First-principles data

compound & case & functional & remark & result \\
\hline
amorphous In-Ga oxide (In:Ga = 2:1) & In atom (bonded to 5 O; 3.20 Å from the defect) at interstitial H (charge +1; as a hydroxyl; nearest metals In at 2.6 Å, In at 2.6 Å, In at 2.9 Å, In at 3.2 Å and Ga at 3.4 Å) & HSE06 on r2SCAN geometries & such values missed their lab check, which had only other elements; a learned potential made the glass & ¹¹⁵In nuclear quadrupole coupling constant (C_Q) 283 MHz \\
a-InGaZnO$_4$ & In atom (bonded to 5 O; 3.60 Å from the defect) at interstitial H (charge -1; as H on metal; nearest metals Ga at 1.7 Å, Zn at 1.7 Å, Zn at 2.8 Å, Ga at 3.1 Å and Zn at 3.2 Å) & r2SCAN & such values missed their lab check, which had only other elements; a learned potential made the glass; usually not the lowest form at this charge & ¹¹⁵In nuclear quadrupole coupling constant (C_Q) -285 MHz; electric field gradient asymmetry parameter 0.71 \\
amorphous indium-gallium oxide (3:1 In:Ga) & In atom (bonded to 6 O at 2.07 to 2.35 Å), defect-free, melt-quenched sample 1 & r2SCAN with semicore states & such values missed their lab check, which had only other elements; a learned potential made the glass & ¹¹⁵In nuclear quadrupole coupling constant (C_Q) 243 MHz \\
amorphous mixed oxide of indium, gallium and zinc in the atomic proportions 3:2:1 & In atom (bonded to 6 O at 2.12 to 2.56 Å), defect-free, melt-quenched sample 1 & r2SCAN & such values missed their lab check, which had only other elements; a learned potential made the glass; the sign means little, as η is near 1 & ¹¹⁵In nuclear quadrupole coupling constant (C_Q) 145 MHz; electric field gradient asymmetry parameter 0.90 \\
amorphous In2O3 & In atom (bonded to 5 O at 2.07 to 2.26 Å), defect-free, quenched sample 1 & r2SCAN & such values missed their lab check, which had only other elements; a learned potential made the glass & ¹¹⁵In nuclear quadrupole coupling constant (C_Q) 174 MHz; electric field gradient asymmetry parameter 0.79 \\
amorphous mixed oxide of indium, gallium and zinc in the atomic proportions 4:1:1 & In atom (bonded to 6 O at 2.09 to 2.35 Å), defect-free, melt-quenched sample 3 & LAK on r2SCAN geometries & such values missed their lab check, which had only other elements; a learned potential made the glass & ¹¹⁵In nuclear quadrupole coupling constant (C_Q) -250 MHz \\
amorphous mixed oxide of indium, gallium and zinc in the atomic proportions 2:1:1 & In atom (bonded to 5 O; 2.63 Å from the defect) at interstitial H (charge -1; as a hydroxyl; nearest metals In at 2.6 Å, In at 2.7 Å, Zn at 2.8 Å, Ga at 2.8 Å and Zn at 3.2 Å) & r2SCAN & such values missed their lab check, which had only other elements; a learned potential made the glass; it may ionize in a larger cell; metals trap two of the electrons, and in HSE06 such forms are almost never as stable as charge +1; the sign means little, as η is near 1 & ¹¹⁵In nuclear quadrupole coupling constant (C_Q) -171 MHz; electric field gradient asymmetry parameter 0.93 \\
amorphous In-Ga-Zn oxide (In:Ga:Zn = 4:2:3) & In atom (with a share of the trapped electrons; neighbours O at 2.11, 2.11 and 2.23 Å; nearest metal In at 2.80 Å; 2.76 Å from the defect) at interstitial H (charge -1; as a hydroxyl; nearest metals In at 2.6 Å, In at 2.7 Å, In at 2.8 Å, In at 2.8 Å and Zn at 3.1 Å) & LAK on r2SCAN geometries & such values missed their lab check, which had only other elements; a learned potential made the glass; it may ionize in a larger cell; metals trap two of the electrons, and in HSE06 such forms are almost never as stable as charge +1; includes a lasting rearrangement of the glass & ¹¹⁵In nuclear quadrupole coupling constant (C_Q) -328 MHz; electric field gradient asymmetry parameter 0.59 \\